- Hg2SnS4 (space group #82): r²SCAN density 5.94 g/cm³, ΔE vs. competing phases 44 meV per atom, atomization energy per atom 2.57 eV atom⁻¹
- RaThBr6 (space group R-3): r²SCAN calculated energy gap 4.2 eV
- thallium oxyfluoride (space group #129): PBE magnetization M 0.0 μB per atom
- K2IrH5 (space group #42): r²SCAN heat of formation -0.3 eV atom⁻¹